compound	system	functional	remark	log10 of the pre-exponential factor for the reaction from the adsorbed state in s⁻¹ at 250 °C	log10 of the surface reaction rate constant relative to the adsorbed state, k in s⁻¹, T = 250 °C
methylated amorphous SiO2 (a model of SiOCH), with 2.8 Si-CH3 and 1.4 OH per nm²	reaction O-H* + Si2H6 → O-SiH3* + SiH4, 1.45 nm² cell, gas at 10 Pa	transition-state theory on r2SCAN+rVV10	this method missed its lab check on sticking probabilities; one patch of a glass that a learned potential made; the slab may have a lower form; with estimated vibrations	11.6	-4.8